trigonal In2Ga3AlN6 [P3m1, No. 156], selenium substituting for nitrogen (site 3 of 6), 1 in every 24 substituted
functional: LDA
remark: doubtful: it includes the strain energy of another functional's geometry
substitution energy E_sub: 2.24 eV